DFT results

rev-vdW-DF2 predicts that the reaction HI* → H* + I* on Ru(0001) precovered with 2.0 CH2CHCHCH2 per nm² (1.02 nm² cell) (remark: this method missed its lab check on clean surfaces' barriers; any barrier to entering the layer is left out) has an energy of the transition state relative to the gas-phase reactant of -0.58 eV.

rev-vdW-DF2 gives the decomposition of surface-bound MoCl4 to surface-bound MoCl3 and Cl on Mo(321) with 7.2 coadsorbed CH3 per nm² (supercell area of 1.11 nm²) (remark: this method missed its lab check on clean surfaces' barriers; the saddle has no imaginary mode on a rigid slab; the layer rearranges into a higher form than its reference, and a lower one may exist; the search may have missed a lower arrangement of the layer) an energy of the transition state relative to the gas-phase reactant of -2.82 eV and an energy of the transition state less that on the clean surface, both relative to the gas of 3.09 eV.